First-principles data

Ba4Mg2AsO5 [C2, #5] (small pair separation) was studied in r2SCAN+D4 (remark: doubtful: it includes the strain energy of another functional's geometry), where its binding energy Eb of the defect pair (negative for attraction) equals -3.624 eV. zirconium aluminum boride (ZrAl8B18) [R-3m, #166] (dopants far apart) was studied in GGA-PBEsol (remark: doubtful), where its binding energy Eb of the defect pair (negative for attraction) equals -0.207 eV. Au4MgIn7 [Fd-3m] (far pair) was studied in HSE (remark: doubtful: it includes the strain energy of another functional's geometry), where its binding energy Eb of the defect pair (negative for attraction) equals 0.106 eV. Within GGA-PBEsol, Li3Ta3O8N [P-1] (close pair) is found to have a binding energy Eb of the defect pair (negative for attraction) of -2.515 eV.